First-principles data

With PBEsol, we obtain for ClH4Rb5 in Immm an electron effective mass of 0.57 m0.
With r²SCAN, we obtain for Ag2S3SeSnZn in Cm an electron effective mass of 0.12 m0.
Calculations on AsBrCaMg in P4/nmm with optB88-vdW yield an electron effective mass of 0.26 m0.
Calculations on C2CdN4Sr in Cmcm with PBEsol yield an electron effective mass of 0.87 m0.
With r²SCAN, we obtain for InN8Sc6Y in R3m an electron effective mass of 0.35 m0.
Calculations on Cs2HfCl2I4 in C2/m with HSE06 (remark: doubtful) yield an electron effective mass of 1.52 m0.
Calculations on Cd4Mg2SeTe5 in P3m1 with GAM yield an electron effective mass of 0.09 m0.
With PBEsol, we obtain for RbScTe2 in R-3m an electron effective mass of 0.58 m0.
With r²SCAN, we obtain for AgO2Sc in P6_3/mmc (under biaxial strain of -1% in the (0001) plane) an electron effective mass of 0.58 m0.
With optB88-vdW, we obtain for Cs2RbK3At6 in Cm an electron effective mass of 0.27 m0.
Calculations on F5HfIn in Imm2 with r2SCAN+SOC yield an electron effective mass of 0.76 m0.
Calculations on Mg3S2Te2Zn in Pmm2 with PBEsol+D3(BJ) yield an electron effective mass of 0.18 m0.
Calculations on AlInPSb in Cm with r²SCAN (remark: doubtful) yield an electron effective mass of 0.12 m0.
Calculations on Hf2O8PbSi in Cmm2 with r²SCAN yield an electron effective mass of 0.41 m0.
Calculations on calcium silicon nitride in I-42d with r²SCAN yield an electron effective mass of 1.33 m0.
With r2SCAN+D3(BJ)-ATM, we obtain for AsHg2I2 in P-1 an electron effective mass of 0.45 m0.
With TASK, we obtain for Cd2MgSe4Zn in Pm an electron effective mass of 0.19 m0.
Calculations on CdCu2GeS2Se2 in Fmm2 with r²SCAN yield an electron effective mass of 0.10 m0.
Calculations on Mg2Hf2GeO8 in C2 with mBEEF yield an electron effective mass of 0.84 m0.
With r²SCAN, we obtain for As2NbO10Ta in Amm2 (remark: doubtful) an electron effective mass of 1.97 m0.
Calculations on CsH2NaPd in I4mm with M11-L (remark: doubtful: the gap is so narrow that the bands may be inverted) yield an electron effective mass of 0.60 m0.
With HSE06, we obtain for Rb2SnHg2Te4 in C2/m an electron effective mass of 0.30 m0.
Calculations on Ga3N8Sc5 in P4mm with SG4 (remark: doubtful: the gap is so narrow that the bands may be inverted) yield an electron effective mass of 0.23 m0.
With HSE06, we obtain for strontium metaniobate in C2/m an electron effective mass of 1.09 m0.
With HSE06, we obtain for Cu2GaInSSe3 in Cm an electron effective mass of 0.11 m0.
With PBEsol, we obtain for GeSeSnTe in Cm (remark: doubtful: the gap is so narrow that the bands may be inverted) an electron effective mass of 0.16 m0.
Calculations on S4SeZn5 in I-4 with PBEsol yield an electron effective mass of 0.15 m0.
Calculations on Fr2S3 in Cmc21 with PBEsol yield an electron effective mass of 0.63 m0.
With SCAN, we obtain for sodium lanthanum titanate in C2/m an electron effective mass of 1.60 m0.
Calculations on ZnCdN4F4 in C2/m with TASK yield an electron effective mass of 3.23 m0.
Calculations on CoNa2O4Sn in P2/m with r²SCAN yield an electron effective mass of 0.49 m0.
Calculations on LaTlS2 in R-3m with vdW-DF3-opt1 yield an electron effective mass of 1.47 m0.